Simulation summary

Task: estimate the r2SCAN result for hexagonal Sc6PdSi2 in #189.
Answer: orbital-resolved DOS at EF for Sc 3d (eV⁻¹ per Sc atom) 0.66, orbital-resolved DOS at EF for Pd 4d (eV⁻¹ per Pd atom) 0.16 and orbital-resolved DOS at EF for Si 3p (eV⁻¹ per Si atom) 0.20